DFT results

Crystal, Space group, Functional, Result
Rb3IrO6, P4/mnc, r2SCAN meta-GGA, per-atom electron population of the occupied Rb(4p) states 6.0; Rb 4p-band center vs. VBM (occupied states) -9.02 eV; per-atom electron population of the occupied Ir(5d) states 5.5; Ir 5d-band center vs. VBM (occupied states) -5.88 eV; per-atom electron population of the occupied O(2p) states 4.8; O 2p-band center vs. VBM (occupied states) -1.77 eV
orthorhombic YCoO3, -, r2SCAN+U, per-atom electron population of the occupied Y(4d) states 1.2; Y 4d-band center vs. VBM (occupied states) -3.06 eV; per-atom electron population of the occupied Co(3d) states 7.1; Co 3d-band center vs. VBM (occupied states) -2.17 eV; per-atom electron population of the occupied O(2p) states 5.0; O 2p-band center vs. VBM (occupied states) -2.59 eV
YRhGa2, Cmcm, r2SCAN meta-GGA, per-atom electron population of the occupied Ga(4p) states 2.2; occupied Ga 4p band center relative to the Fermi level -2.89 eV
BaBi2F12, P1, r2SCAN+rVV10, per-atom electron population of the occupied F(2p) states 5.6; F 2p-band center vs. VBM (occupied states) -1.26 eV
C20H40CoN4O12, P-1, r2SCAN+rVV10, per-atom electron population of the occupied C(2p) states 2.7; C 2p-band center vs. VBM (occupied states) -6.58 eV; per-atom electron population of the occupied O(2p) states 4.8; O 2p-band center vs. VBM (occupied states) -4.95 eV
NbWMo2, P4/mmm, r2SCAN meta-GGA, per-atom electron population of the occupied Nb(4d) states 4.1; occupied Nb 4d band center relative to the Fermi level -2.36 eV; per-atom electron population of the occupied W(5d) states 4.8; occupied W 5d band center relative to the Fermi level -2.81 eV; per-atom electron population of the occupied Mo(4d) states 5.2; occupied Mo 4d band center relative to the Fermi level -2.50 eV
Hf2MoIr, P4/mmm, r2SCAN meta-GGA, per-atom electron population of the occupied Hf(5d) states 3.0; occupied Hf 5d band center relative to the Fermi level -2.40 eV; per-atom electron population of the occupied Mo(4d) states 5.4; occupied Mo 4d band center relative to the Fermi level -1.57 eV; per-atom electron population of the occupied Ir(5d) states 8.0; occupied Ir 5d band center relative to the Fermi level -3.26 eV
C15H10ClNO2, P-1, r2SCAN+rVV10, per-atom electron population of the occupied N(2p) states 3.3; N 2p-band center vs. VBM (occupied states) -5.64 eV; per-atom electron population of the occupied Cl(3p) states 5.0; Cl 3p-band center vs. VBM (occupied states) -3.48 eV
BaPd4Ge4, I4/m, r2SCAN meta-GGA, per-atom electron population of the occupied Ge(4p) states 2.8; occupied Ge 4p band center relative to the Fermi level -3.40 eV
C8H2Cl2N2O2, Pnma, r2SCAN+rVV10, per-atom electron population of the occupied C(2p) states 2.3; C 2p-band center vs. VBM (occupied states) -5.65 eV; per-atom electron population of the occupied H(1s) states 0.4; H 1s-band center vs. VBM (occupied states) -9.05 eV; per-atom electron population of the occupied O(2p) states 4.6; O 2p-band center vs. VBM (occupied states) -5.23 eV
Y3Pt2Zn3, P-62m, r2SCAN meta-GGA, per-atom electron population of the occupied Y(4d) states 2.3; occupied Y 4d band center relative to the Fermi level -2.52 eV; per-atom electron population of the occupied Pt(5d) states 9.1; occupied Pt 5d band center relative to the Fermi level -3.67 eV; per-atom electron population of the occupied Zn(3d) states 10; occupied Zn 3d band center relative to the Fermi level -7.31 eV
(C6H6O2)(C10H2N4), P-1, r2SCAN+rVV10, per-atom electron population of the occupied N(2p) states 3.5; N 2p-band center vs. VBM (occupied states) -4.60 eV
Sc4SnCBi, Cmcm, r2SCAN meta-GGA, per-atom electron population of the occupied Sc(3d) states 1.8; occupied Sc 3d band center relative to the Fermi level -2.52 eV; per-atom electron population of the occupied Sn(5s) states 1.5; occupied Sn 5s band center relative to the Fermi level -7.88 eV; per-atom electron population of the occupied Sn(5p) states 3.5; occupied Sn 5p band center relative to the Fermi level -2.33 eV
Cs2Bi8Se13, P2_1/m, r2SCAN+rVV10, per-atom electron population of the occupied Cs(5p) states 6.0; Cs 5p-band center vs. VBM (occupied states) -8.35 eV; per-atom electron population of the occupied Bi(6s) states 2.0; Bi 6s-band center vs. VBM (occupied states) -10.55 eV; per-atom electron population of the occupied Bi(6p) states 2.3; per-atom electron population of the occupied Se(4p) states 4.6
Yb2O2S, P-3m1, r2SCAN meta-GGA, per-atom electron population of the occupied Yb(5d) states 1.5; Yb 5d-band center vs. VBM (occupied states) -3.62 eV; per-atom electron population of the occupied Yb(4f) states 13.1; Yb 4f-band center vs. VBM (occupied states) -2.04 eV; per-atom electron population of the occupied O(2p) states 4.9; O 2p-band center vs. VBM (occupied states) -3.00 eV
Ca3Ga2Ge2, Immm, r2SCAN meta-GGA, per-atom electron population of the occupied Ga(4s) states 1.1; occupied Ga 4s band center relative to the Fermi level -7.13 eV; per-atom electron population of the occupied Ga(4p) states 2.6; occupied Ga 4p band center relative to the Fermi level -3.07 eV; per-atom electron population of the occupied Ge(4s) states 1.5; occupied Ge 4s band center relative to the Fermi level -8.52 eV